Calculated properties

reaction Sc(acac)2* → Sc(CH3C(O)CHC(CH2)O)(acac)* + H* on Sc/Si-terminated ScSi(010) (axes c < a < b), acac: acetylacetonate by harmonic transition-state theory on RPBE//rev-vdW-DF2 -> log10 k$_{fwd}$ (s⁻¹) at 200 °C 4.8, log10 k$_{fwd}$ (s⁻¹) at 300 °C 6.3, log10 k$_{fwd}$ (s⁻¹) at 400 °C 7.3, log10 k$_b$ (s⁻¹ per site, unit coverages) at 300 °C 2.0
Ge in No. 227, ordered alloy with C substituting for 1 of 16 Ge atoms, neutral Ge15C cell of symmetry F-43m, in tension along [111], other stresses relaxed by GGA-PBEsol -> true stress σ at a tensile strain of 12.5% 10.9 GPa, true stress σ at a tensile strain of 13.8% 10.8 GPa, true stress σ at a tensile strain of 15% 11.0 GPa, true stress σ at a tensile strain of 17.5% 11.0 GPa, true stress σ at a tensile strain of 20% 11.0 GPa, true stress σ at a tensile strain of 21.2% 10.9 GPa
Rh_Si in RhSi(011) (MnP type, Si termination, depth 4.2 Å), axes b < a < c by BEEF-vdW on rescaled rev-vdW-DF2 geometries (remark: the same calculation in rev-vdW-DF2 missed its lab check on pure metals) -> substitutional energy of Rh at the Si site (μ_Rh and μ_Si from the pure solids) 3.16 eV
amorphous AlOF, ligand transfer F* + SiHCl(CH3)2 → Cl* + SiHF(CH3)2, which hands Cl to a top Al atom (originally bonded to 4 F and 2 O), 1.39 nm² cell by r2SCAN+rVV10 (remark: this method missed its lab check on barriers; a more strongly bound state lies off this path; one site of one small amorphous model; the starting site has a lower form) -> effective activation energy E$_a$,eff (largest uphill climb from any state to a later one, desorption included) 1.19 eV
bare m-HfO$_2$($\bar{1}$11) surface, N atom (in C6H4N3; bonded to N and C) of reacted benzotriazole (split into C6H4N3 (on Hf) and H (on O)), coverage 0.76 per nm² by r2SCAN+rVV10 (remark: other products may be lower) -> d(N–N) 1.30 Å, interatomic distance between bonded N and C atoms 1.36 Å, height h above the top non-H atom of the adsorbate-free slab 2.1 Å
F on O's site in amorphous In-Zn oxide (In:Zn = 2:1), at an O site originally bonded to In at 2.05 Å, In at 2.10 Å, In at 2.20 Å, In at 2.34 Å by HSE (remark: a learned potential made the glass; not checked against measurements; one site in one model) -> Fermi level, counted upwards from the conduction band minimum, at which the ion takes two electrons and parts into a neutral O vacancy and a distant ion (charge +1) 0.87 eV
silicon dangling bond back-bonded to three silicon atoms near the interface of SiO$_2$ with Si(001), 0.7 Å into the Si from interface 2, total charge +1, reaction: Si-H → bare Si + H on a nearby anion by r²SCAN (remark: one path at one site in one model; the same calculation in HSE06 missed its lab check) -> TS energy w.r.t. neutral passivated site + h⁺ at E$_{VBM}$(Si) 2.44 eV, energy of the final state relative to the neutral passivated site alone and a hole at the valence-band edge of Si 2.22 eV
alpha-Al$_2$O$_3$, C-Si pair (C$_{\mathrm{O}}$–Si$_{\mathrm{Al}}$), in its lowest form at each charge by HSE (remark: not checked against measurements) -> (+1/0) level relative to the valence band maximum 3.09 eV, dε(+1/0)/dP, referenced to the VBM 2 meV/GPa, pressure coefficient of E$_C$ − ε(+1/0) 50 meV/GPa
monoclinic Ga$_2$O$_3$, In-Zn pair (In$_{\mathrm{Ga}}$–Zn$_{\mathrm{Ga}}$), charge 0, spin 1/2, on the Ga site with 4 O at a mean 1.84 Å and the Ga site with 6 O at a mean 2.00 Å, about Cs symmetry, nucleus: O with 3 Ga at 1.84 to 1.92 Å, 2.78 Å from the atom with the most spin, mean of 2 alike by PBEsol on HSE06 geometries -> a$_{iso}$(¹⁷O) -0.71 MHz, anisotropic ¹⁷O hyperfine coupling constant b (A∥ = a + 2b) -5.69 MHz, e²qQ/h for ¹⁷O 6.39 MHz, Voronoi spin population of the atom 0.034 electrons
HfSiO4 in I41/amd, Al on Si's site next to Ti on Hf's site, charge 0, spin 1/2, about Cs symmetry, nucleus: Ti with 8 O at 1.93 to 2.31 Å, part of the defect, 2.12 Å from the atom with the most spin by HSE -> Voronoi spin population of the atom -0.024 electrons, PAW-sphere s spin population of the atom -0.001 electrons, spin-up minus spin-down p occupation in the atom's PAW sphere -0.002 electrons, atomic d spin population ρ$_d$ (PAW sphere) -0.023 electrons
wurtzite Zn0.67Mg0.33O with In on 4.17% of the cation sites and compensating vacancies on 2.08% of the cation sites, stress-free, one quasi-random Zn29Mg16In2O48 cell by r2SCAN+rVV10 -> calculated density 4.811 g cm⁻³, effective polar-mode frequency perpendicular to the c-axis 436 cm^-1, effective frequency of polar phonons polarised along c 360 cm^-1
bare bixbyite Y2O3(111), recoil ejection of O from the surface, kick along the outward normal to the O atom, which has 4 O-Y bonds to the surface and lies 1.36 Å below the highest atom, 1.94 nm² cell at 0 K, one trajectory after a recoil of 11.09 eV by r2SCAN molecular dynamics -> O restoring force (t = 4.7 fs) 1.51 eV/Å, O restoring force (t = 9.56 fs) 3.01 eV/Å, O restoring force (t = 13.92 fs) 4.00 eV/Å, O restoring force (t = 19.81 fs) 3.72 eV/Å, O restoring force (t = 26.75 fs) 2.58 eV/Å, O restoring force (t = 33.46 fs) 1.78 eV/Å